DFT results

r2SCAN predicts that Zr_Ti (site 2 of 2) in ordered TiSi₀.₇₅Ge₀.₂₅ in Fmmm, No. 69 (on 1 of 16 sublattice sites) has a length of lattice vector a of 7.330 Å, a lattice parameter b of 7.598 Å, a unit cell dimension c of 8.637 Å, a ⟨d⟩ from the doped site to its 12 NNs of 2.847 Å and a relative change in volume per atom of 1.619 %.

HSE06@PBE predicts that a sheet of GeC in P-6m2, No. 187 (2 ML) has a calculated lowest direct bandgap of 2.385 eV.

PBEsol gives a (11-20) slab of MoP in P-6m2, No. 187 (11.3 Å thick film) (remark: doubtful: it includes the strain energy of another functional's geometry) an E_surf of 2.69 J/m2.

PBEsol gives neutral Si_Ti in TiSiN₂O in P1, No. 1 (30 atoms per supercell, pure elements as reference) (remark: doubtful: it includes the strain energy of another functional's geometry) a formation enthalpy of 0.35 eV.

LDA predicts that Bi_Mg (site 2 of 2) in ordered Mg₀.₅Cd₀.₂₅Zn₀.₂₅O in Pm, No. 6 (with 12.5% bismuth) has a calculated largest gap near EF of 1.448 eV and a calculated gap between the highest occupied and lowest unoccupied levels of 0.000 eV.

vdW-DF predicts that a (001) slab of WCoP in Pnma, No. 62 (6.7 Å thick film) has an E_vac − EF of 4.07 eV.

PBE predicts that AlSb in Cmc2₁, No. 36 (biaxially strained by +1.2% in the (11-20) plane) has a length of lattice vector a of 4.364 Å, a lattice parameter b of 7.702 Å and a unit cell dimension c of 7.320 Å.

When undoped LaPO4 (P21/c) is measured, the band gap is 8.7 eV. HSE06+D3(BJ) gives N_O in xenotime-type LaPO₄ (on 1 of 24 sublattice sites) a calculated largest gap near EF of 3.675 eV, a calculated gap between the highest occupied and lowest unoccupied levels of 2.482 eV, a total spin moment per cell of 1 Bohr magnetons and a largest local magnetic moment (spin contribution) of 0.501 Bohr magnetons.